According to PBE, monoclinic TaNbC₂ (tantalum niobium carbide) [Cm] (ε_[001] = -0.5%, uniaxial) has a mean density of states in a window of roughly ±0.4 eV centred on EF of 0.328 states/eV per atom.

According to PBE, parkerite-type Pd₃Bi₂Se₂ (ε_biax = +3% in the (010) plane) has a mean density of states in a window of roughly ±0.4 eV centred on EF of 0.325 states/eV per atom, an energy relative to the unstrained structure of 9.074 meV atom⁻¹ and a mean in-plane stress (negative in compression) of 2.082 GPa.

At the PBE level, In3Al2GaN3As3 [Cm] shows a mean density of states in a window of roughly ±0.4 eV centred on EF of 0.087 states/eV per atom.

At the LDA level, hexagonal Zr₂Fe₃Ge (zirconium iron germanide) [P6₃/mmc] (ε_biax = -2.4% in the (0001) plane) shows a mean density of states in a window of roughly ±0.4 eV centred on EF of 0.790 states/eV per atom, a spin polarisation near the Fermi level of -11.79 %, a largest on-site spin moment of 1.328 μ_B, an energy relative to the unstrained structure of 19.87 meV atom⁻¹ and a mean in-plane stress (negative in compression) of -9.907 GPa.

At the LDA level, CrTiCN [Pmmm] (+4.5% shear strain between [010] and [001]) shows a mean density of states in a window of roughly ±0.4 eV centred on EF of 0.373 states/eV per atom and a largest on-site spin moment of 1.840 μ_B.

According to WC, Al6N5Sb [Cm] has a mean density of states in a window of roughly ±0.4 eV centred on EF of 0.118 states/eV per atom.

According to PBEsol, cubic CoFe intermetallic [Pm-3m] (remark: doubtful: the cells may differ in a second way, such as a distortion that only some of them made, so their differences needn't come from the stated change) has a mean density of states in a window of roughly ±0.4 eV centred on EF of 0.751 states/eV per atom, a spin polarisation near the Fermi level of -56.45 %, a largest on-site spin moment of 2.668 μ_B and an energy difference ΔE with respect to the R-3m ordered configuration of -106.2 meV atom⁻¹. When it is measured, the ordered moment is 2.9 μB (for Fe, ordered alloy, neutron diffraction and magnetometer).

At the PBE level, tetragonal Ge2 Nb1 O8 Zr1 [P-4m2] (at p = 6 GPa) (remark: doubtful) shows a mean density of states in a window of roughly ±0.4 eV centred on EF of 0.176 states/eV per atom.

According to PBEsol, NiPt [R-3m] (no spin) (remark: doubtful) has a mean density of states in a window of roughly ±0.4 eV centred on EF of 1.827 states/eV per atom.

At the LDA level, orthorhombic Ag₁₁CuSn₄ intermetallic [Pmm2] (ε_biax = -1.2% in the (001) plane) (remark: doubtful: the k-mesh, or the interpolation on it, may be too coarse) shows a mean density of states in a window of roughly ±0.4 eV centred on EF of 0.259 states/eV per atom.

At the LDA level, trigonal Ge2 Pt7 Si2 [P3m1] shows a mean density of states in a window of roughly ±0.4 eV centred on EF of 0.259 states/eV per atom.

According to PBE+D3(BJ), trigonal B8 N5 P3 [P3m1] has a mean density of states in a window of roughly ±0.4 eV centred on EF of 0.131 states/eV per atom.

According to r2SCAN, cubic NiP₃ (nickel phosphide) [Im-3] has a mean density of states in a window of roughly ±0.4 eV centred on EF of 0.405 states/eV per atom.

At the rVV10 level, trigonal WTaSe₄ (tungsten tantalum selenide) [P-3m1] shows a mean density of states in a window of roughly ±0.4 eV centred on EF of 0.365 states/eV per atom, a Hill shear modulus of 27.07 GPa, a VRH Young's modulus of 68.73 GPa, an elastic constant C11 of 157.4 GPa, an elastic constant C12 of 46.09 GPa and an elastic constant C13 of 11.98 GPa.

According to PW91, orthorhombic HfNb₃O₈ (hafnium niobium oxide) [Immm] has a mean density of states in a window of roughly ±0.4 eV centred on EF of 0.489 states/eV per atom.

According to GFN1-xTB (tight binding), LiTi8O13 [R-3] (at 4 GPa) has a mean density of states in a window of roughly ±0.4 eV centred on EF of 0.955 states/eV per atom.